Co2 Si3 W1 (#115), neutral vacancy on the cobalt sublattice, 24-atom cell by WC -> calculated gap between filled and empty levels 0.000 eV
fergusonite yttrium orthotantalate (#15), molybdenum at the tantalum position, 25% Mo by HISS -> calculated gap between filled and empty levels 3.006 eV, net spin moment of the cell 1 μB, largest spin moment on one atom 0.565 μB
TiS$_3$ (titanium trisulphide) (#11), iodine at the sulfur position (site 1 of 3), 16.7% I by r2SCAN+D3(BJ)-ATM -> calculated gap between filled and empty levels 0.000 eV
La5 S8 Y3 (#166) by HSE -> calculated gap between filled and empty levels 0.000 eV
Ge2 Mg1 Sb7 Te14 (#8), far pair by r2SCAN+rVV10 -> calculated gap between filled and empty levels 0.000 eV
Al1 In6 Sb7 (#44), neutral vacancy on the indium sublattice (site 3 of 3), 28-atom cell by HSE -> calculated gap between filled and empty levels 0.000 eV
Ta3CSe3, neutral Ta vacancy in a sheet, 28-atom cell by BEEF-vdW -> calculated gap between filled and empty levels 0.000 eV
Hg3 Te5 Zn2 (#22), copper at the zinc position, 1 in 6 by GGA-PBEsol -> calculated gap between filled and empty levels 0.000 eV
As2 Ge1 Te4 (#166), tungsten at the germanium position, 1 in 4 by r2SCAN+rVV10 (remark: doubtful: the moment doesn't fit the electron count, so bands are partly filled on this k-mesh) -> calculated gap between filled and empty levels 0.000 eV
As3 Ga2 In1 (#157), antimony at the arsenic position (next to 4 Ga), 1 in 18 by vdW-DF-C09 -> calculated gap between filled and empty levels 0.000 eV
Ca3 Co2 O6 (#167), iridium at the cobalt position (site 1 of 2), 1 in 8 by HISS -> calculated gap between filled and empty levels 2.084 eV, net spin moment of the cell 12 μB, largest spin moment on one atom 3.164 μB
In2Al2PAs3 (Amm2), neutral Al interstitial, 32-atom cell by HSE -> calculated gap between filled and empty levels 0.000 eV
Al1 Ga4 In1 Sb6 (#6), neutral indium on the gallium site (site 1 of 4), 24-atom cell by SCAN -> calculated gap between filled and empty levels 0.000 eV
Hg1 O3 Zn2 (#43), indium at the zinc position (site 1 of 3), 1 in 8 by optPBE-vdW -> calculated gap between filled and empty levels 0.000 eV
Mg$_3$BN$_3$ (magnesium boronitride) (#123), neutral native boron interstitial, 56-atom cell by HSE -> calculated gap between filled and empty levels 1.004 eV, net spin moment of the cell 1 μB, largest spin moment on one atom 0.071 μB
chalcopyrite silver indium ditelluride, lead at the indium position, 1 in 8 by GGA-PBEsol -> calculated gap between filled and empty levels 0.000 eV